Calculated properties

Task: estimate the GLLB-SC result for ordered Sc0.8In0.2N in Immm (+2.4% uniaxial strain along [001], other dimensions held).
Answer: conduction-band effective mass 0.41 m_e

Task: estimate the GGA-PBEsol result for AlGaAs2 in P3m1 (on the lattice of AlGaP2).
Answer: conduction-band effective mass 0.24 m_e

Task: estimate the r²SCAN result for Na2LiAlH6 in Fm-3m (-2% uniaxial strain along [110]) (remark: doubtful).
Answer: conduction-band effective mass 0.54 m_e

Q: What does LDA give for ZrPtS4 in P2/m?
A: The conduction-band effective mass is 0.43 m_e.

Task: estimate the r²SCAN result for ordered AlP0.75As0.25 in Cm (-2.4% uniaxial strain along [010]).
Answer: conduction-band effective mass 0.32 m_e

Task: estimate the GGA-PBE result for ScInGa2O6 in Cm (+2% biaxial strain in the (001) plane).
Answer: conduction-band effective mass 0.30 m_e

Task: estimate the GGA-PBEsol result for Al2Ga2P3As in Pm (-1.6% uniaxial strain along [100]).
Answer: conduction-band effective mass 0.30 m_e

Task: estimate the r²SCAN result for SrS2 in I4/mmm.
Answer: conduction-band effective mass 1.08 m_e

Q: What does r²SCAN give for ordered AlP0.25As0.75 in Pmm2 (+2.25% biaxial strain in the (001) plane, other dimensions held) (remark: doubtful)?
A: The conduction-band effective mass is 0.34 m_e.

Task: estimate the WC result for HfZrO4 in P-4m2 (+3% uniaxial strain along [001]).
Answer: conduction-band effective mass 0.95 m_e

Task: estimate the optB86b-vdW result for Ag2TaNbO6 in R3 (+1.5% biaxial strain in the (0001) plane).
Answer: conduction-band effective mass 0.70 m_e

Task: estimate the GGA-PBE result for CuIn2Se3Br in P1 (-1% uniaxial strain along [100]).
Answer: conduction-band effective mass 0.16 m_e

Task: estimate the r²SCAN result for KF in Fm-3m (at 4 GPa).
Answer: conduction-band effective mass 0.53 m_e

Q: What does r²SCAN give for SnSe in Cmcm (-0.5% uniaxial strain along [100])?
A: The conduction-band effective mass is 0.22 m_e.

Task: estimate the GGA-PBE result for BaPbZr2O6 in Cmmm.
Answer: conduction-band effective mass 0.61 m_e

Q: What does mBJ give for Sc2InGaO6 in P-3m1?
A: The conduction-band effective mass is 0.41 m_e.

Task: estimate the GGA-PBEsol result for Ga5AlP6 in P3m1 (-0.5% uniaxial strain along [1-100]) (remark: doubtful).
Answer: conduction-band effective mass 0.36 m_e

Q: What does WC give for ordered KCl0.6Br0.4 in R-3m (+3.6% shear strain between [0001] and [11-20])?
A: The conduction-band effective mass is 0.42 m_e.

Q: What does PBE+D3(BJ) give for SnSiSSe3 in P3m1?
A: The conduction-band effective mass is 0.35 m_e.

Task: estimate the r²SCAN result for HfZr2TiO8 in C222.
Answer: conduction-band effective mass 0.94 m_e

Q: What does PBE+D3(BJ) give for ordered MoS0.25Se1.75 in P3m1 (+1% biaxial strain in the (0001) plane) (remark: doubtful)?
A: The conduction-band effective mass is 0.71 m_e.

Task: estimate the r²SCAN result for K3Cu3As2 in R-3m (-1.5% biaxial strain in the (0001) plane).
Answer: conduction-band effective mass 0.35 m_e

Task: estimate the r2SCAN+D3(BJ) result for Al3P2As in Imm2 (remark: doubtful).
Answer: conduction-band effective mass 0.32 m_e

Task: estimate the GGA-PBE result for Li3PTe4 in I-42m.
Answer: conduction-band effective mass 0.73 m_e

Task: estimate the LDA result for NaBa3BiO6 in R-3c (+2% uniaxial strain along [1-100], other dimensions held).
Answer: conduction-band effective mass 0.50 m_e

Q: What does GGA-PBEsol give for KLiMn3O6 in C2 (at 12 GPa) (remark: doubtful)?
A: The conduction-band effective mass is 3.25 m_e.

Task: estimate the GGA-PBE result for GaPSe4 in I-4 (-2.4% biaxial strain in the (001) plane).
Answer: conduction-band effective mass 0.76 m_e

Q: What does GGA-PBE give for ordered Hg0.25Cd0.75S in P3m1 (on the lattice of HgZn3S4)?
A: The conduction-band effective mass is 0.11 m_e.

Task: estimate the GGA-PBEsol result for Na3LiZn2S4 in Imm2 (+2.4% uniaxial strain along [100]).
Answer: conduction-band effective mass 0.22 m_e

Task: estimate the WC result for Na2PdC2 in P-3m1 (+2.4% biaxial strain in the (0001) plane, other dimensions held).
Answer: conduction-band effective mass 0.23 m_e

Q: What does GGA-PBEsol give for ScInNb2O8 in P2 (+1.5% shear strain between [001] and [010])?
A: The conduction-band effective mass is 1.80 m_e.

Task: estimate the GGA-PBEsol result for Na2SnWO6 in R-3.
Answer: conduction-band effective mass 0.59 m_e